Computed values

Crystal; Space group; System; Method; Remark; Result
wurtzite aluminium nitride; No. 186; pair made of a Ge dopant on an Al site and a Mg dopant on an Al site; DFT-HSE06; shallow levels aren't counted; "highest stable charge 1 e; lowest stable charge -2 e"
NdBi2O4Cl (114) surface; No. 123; outermost layer BiO2, subsurface NdCl; DFT-r2SCAN; 4f levels left out; "filled surface states above valence top 0.44 eV; tensile surface stress averaged over directions -0.6 N/m"